DFT results

- cubic CoNiV6 (Pm-3): r2SCAN meta-GGA shear elastic modulus 110 GPa, Young's modulus E 283 GPa
- V7Mn8Ge (Pm-3m): r2SCAN meta-GGA shear elastic modulus 79 GPa, Young's modulus E 185 GPa
- tetragonal F6MnV2 (P4_2/mnm): r2SCAN+U shear elastic modulus 30 GPa, Young's modulus E 82 GPa
- beta-AlF3: r2SCAN meta-GGA shear elastic modulus 67 GPa, Young's modulus E 140 GPa
- orthorhombic ClLiO4 (Pnma): r2SCAN meta-GGA shear elastic modulus 18 GPa, Young's modulus E 45 GPa
- SnV2O6 (P-31m): r2SCAN meta-GGA shear elastic modulus 113 GPa, Young's modulus E 291 GPa
- cubic C5Fe12Mo12 (F-43m): r2SCAN meta-GGA shear elastic modulus 106 GPa, Young's modulus E 274 GPa
- rhombohedral GePa2Te (R-3m): r2SCAN+rVV10 shear elastic modulus 50 GPa, Young's modulus E 128 GPa
- hexagonal C9Mo6OsW2 (P-62m): r2SCAN meta-GGA shear elastic modulus 276.5 GPa, Young's modulus E 668 GPa
- trigonal AlCu2FeO4 (P-3m1): r2SCAN+U shear elastic modulus 63 GPa, Young's modulus E 169 GPa
- MgFeIn4O8 (P2221): r2SCAN+U shear elastic modulus 51 GPa, Young's modulus E 138 GPa
- CsZnSb (P63/mmc): r2SCAN+rVV10 shear elastic modulus 19 GPa, Young's modulus E 48 GPa